Simulation summary

Compound; System; Functional; Remark; O 1s BE shift vs. mean O BE of the defect-free film [eV]
a-In–Ga–Zn–O with cation ratio In:Ga:Zn = 2:1:3; O atom (neighbours Zn at 1.90 Å (which has 4 O), Zn at 1.99 Å (5 O), In at 2.18 Å (5 O), Ga at 2.19 Å (5 O)), defect-free, quenched sample 2; LAK ΔSCF on r2SCAN geometries; "not checked against measurements; a learned potential made the glass"; -0.59